Formula & Space group & System & Method & Formation enthalpy [eV] \\
\hline
BaPtTe & P63/mmc & neutral Pt vacancy, 24-atom cell, from the pure elements & r²SCAN & 0.01 \\